Calculated properties

With DFT-r2SCAN, we obtain for the (10-1) surface of Sc6Se2S3 (C2/m) (ending in Sc6Se2S3 over Sc6Se2S3) a surface energy per unit area of 0.63 J m-2.
With r²SCAN+rVV10, we obtain for the (010) surface of Sn(SCN)F (Pnma) (ending in half a plane of Sn(SCN)F over Sn(SCN)F) a surface energy per unit area of 0.23 J m-2.